r2SCAN+rVV10 predicts that polar orthorhombic (Pca21) Hf0.5Zr0.5O2 with Mg on 6.25% of the cation sites and W on 6.25% of the cation sites (stress-free, one quasi-random Hf14Zr14Mg2W2O64 cell, uniform polarization reversal with the polar and spacer layers swapping roles) (remark: not checked against measurements) has an energy of the switched state relative to the initial state, with the dopant sites unchanged of 4.1 meV per formula unit and a ½ΔP on switching, c-axis component of 53.1 μC/cm2. HSE06 on r2SCAN geometries gives a Ga atom (bonded to 4 O; 3.74 Å from the defect) at interstitial H (charge -1; as a hydroxyl; nearest metals Ga at 2.4 Å, In at 2.8 Å, Ga at 2.9 Å, Ga at 3.1 Å and Ga at 3.4 Å) in amorphous In-Ga mixed oxide with a molar In-to-Ga ratio of 1:2 (remark: such values missed their lab check; a learned potential made the glass; metals trap two of the electrons, and in HSE06 such forms are almost never as stable as charge +1) a ⁷¹Ga QCC (C_Q) of -11.7 MHz. PBEsol on HSE06 geometries predicts that the As–vacancy pair (V_Ge–As_Ge) in germanium-I (at the measured lattice, charge -2, spin 1/2, about Cs symmetry, nucleus: Ge with 4 Ge at 2.45 to 2.46 Å, 4.28 Å from the atom with the most spin, mean of 2 alike) (remark: probably depends on the cell's size; sensitive to the k-mesh) has a local spin population from Voronoi analysis of 0.018 electrons. HSE06-D3(BJ)//r2SCAN+rVV10 with a ωB97M-V cluster correction predicts that the reaction Si-H* + W(NtBu)2(NMe2)2 → Si-NMe2* + WH(NtBu)2(NMe2) (ligand's swap with surface hydrogen) on Si(100)-(2×1), with one H on each dimer atom (1.18 nm² cell) (remark: not checked against measurements) has an activation energy from the adsorbed state of 0.95 eV, an E(TS) − E(separated reactants) of 0.06 eV, a transition-state energy relative to the adsorbed products of 0.86 eV and an overall ΔE‡ including the desorption step (greatest rise from any state to any that follows it) of 0.95 eV. LAK on r2SCAN geometries gives an O atom (bonded to 1 In and 3 Zn at 1.92 to 2.27 Å) in amorphous In-Ga-Zn oxide (In:Ga:Zn = 5:1:6) (defect-free, quenched sample 6) (remark: such values missed their lab check; a learned potential made the glass; the sign means little, as η is near 1) a ¹⁷O C_Q of 1.09 MHz. DFT-HSE06 predicts that interstitial-type O defect near the boundary of non-crystalline Al2O3 on non-crystalline InGaZn4O7 (0.7 Å into the amorphous Al2O3 from interface 1, bonded to 1 Al + 3 Zn at charge +1, bonded to 1 Al + 1 Ga + 1 Zn at charge -2) (remark: one site in one model; a metastable level; the defect moves or rebonds away from this site; not converged with the cell's size; this method missed its lab check; includes rebonding) has a ΔQ between the relaxed geometries of charge states 0 and -1 of 8.6 amu^½ Å. HISS gives Ti incorporated on the Al sublattice in zinc-blende aluminium arsenide (F-43m) (net magnetization 1 μB (q = 0), 2 μB (q = -1)) (remark: such values missed their lab check) a relaxation energy in charge state 0, from the equilibrium geometry of charge state -1 of 0.17 eV, a Huang–Rhys S of the final charge state 0 after a vertical transition at the geometry of charge state -1 of 6.1, an effective phonon energy ħΩ in charge state 0, along the 0/-1 configuration coordinate of 25 meV, a relaxation energy in charge state -1, from the equilibrium geometry of charge state 0 of 0.16 eV, a Huang–Rhys S of the final charge state -1 after a vertical transition at the geometry of charge state 0 of 6.0 and an effective phonon energy ħΩ in charge state -1, along the 0/-1 configuration coordinate of 25 meV. DFT-PBEsol gives Ni2Al3 (P-3m1) (D513 structure, in shear on (11-20) along [0001], other stresses relaxed) (remark: the same calculation in r2SCAN missed its lab check; the indices depend on the axes' setting, which may be turned 180° about c from the usual one) a theoretical shear strength at the first true-stress peak of 13.3 GPa. G0W0@r2SCAN + r2SCAN relaxation energies predicts that Pt incorporated on the W sublattice in tungstia (P21/c) (remark: spin-orbit coupling matters here, and is left out; less sure for a partly filled d or f shell; the host's gap is unsure; not converged with the cell's size; not checked against measurements) has a (-/2-) defect level above the top of the valence band of 1.38 eV. DFT-HSE06 gives B incorporated on the Al sublattice in InAl3As4 (P-43m) (ordered alloy) an only stable charge state of 0.00 e. r2SCAN ΔSCF on r2SCAN+rVV10 geometries gives a C atom (in C2H5OZn; bonded to 3 H and C) of the adsorbed product of the step O-ZnEt* + H2O2 → O-Zn(OEt)* + H2O (earlier: ZnEt2 binds at O-H and loses Et as C2H6) on hydroxylated wz-ZnO(0001) (5.6 μ-OH nm⁻²) (adsorbate coverage of 0.92 per nm²) (remark: its lab check passed, but had no case like this; the slab has an unscreened polarization field; the slab's own field lowers the top's lines by roughly 0.2 eV against the substrate's; the product may have lower forms) a C 1s core-level binding energy (CLBE, from the surface's pre-adsorption vacuum level, aligned to one measured peak) of 288.21 eV. HISS gives an O vacancy near the interface of amorphous ZrO2 on amorphous Al2O3 (0.1 Å into the amorphous Al2O3 from interface 1) (remark: one site in one model; the glass itself may hold the carrier; the defect moves or rebonds away from this site; the same calculation in HSE06 missed its lab check) a (+1/-1) charge transition level above the VBM of amorphous ZrO2 of 5.60 eV. LAK on r2SCAN geometries gives an In atom (bonded to 5 O at 2.04 to 2.17 Å) (the higher in coupling of 2 such) in amorphous In-Zn mixed oxide with a molar In-to-Zn ratio of 2:1 (melt-quench model no. 6, without defects) (remark: such values missed their lab check, which had only other elements; a learned potential made the glass) a ¹¹⁵In quadrupole coupling C_Q (eQV_zz/h) of 116 MHz. rev-vdW-DF2 predicts that the band of the Hf-N stretch of N bonded to two C and Hf (mixed with the rock of CH3 bonded to N; one mode per cell) at the reacting site before the step N-Hf(NH2)(NMe2)2* + NH3 → N-Hf(NH2)2(NMe2)* + HNMe2 (earlier: Hf(NMe2)4 binds at N-H and loses NMe2 as HNMe2, then NH3 replaces the grafted group's NMe2 with NH2, releasing HNMe2) on β-Si3N4(0001) with 6.0 NH2 and 6.0 NH per nm² (1.5 nm² cell) (remark: such values missed their lab check in r2SCAN+rVV10) has a harm. freq. of 515 cm^-1. DFT-r2SCAN gives a vacancy–N defect pair (V_Se–N_Se) in 2H-tungsten(IV) selenide (2H polytype, at the measured lattice, charge 0, C1 but nearly C3v symmetry, local vibrational mode: the 2nd highest of 3) a fraction of the mode's kinetic energy localized on the defect's N atom of 0.96 and an inclination to the c axis of the motion of the nitrogen atom in the defect of 88 degrees. r2SCAN ΔSCF on r2SCAN+rVV10 geometries predicts that a C atom (in C5HF6O2; bonded to H and 2 C) of reacted hexafluoroacetylacetone (enol) (split into C5HF6O2 (on Y) and H (on O)) on fluorinated bixbyite Y2O3(111), with 3.1 bridging F per nm² (coverage 0.52 per nm²) (remark: not checked against measurements; other products may be lower; less sure, as electrons probably drifted into a level that the hole pulls down) has a C 1s core-electron binding energy shift (ΔCEBE) relative to C bonded to H and 2 C in the free Hhfac molecule of -1.85 eV and a final-state (screening) part of the C 1s shift (relative to C bonded to H and 2 C in gaseous Hhfac) of -1.21 eV.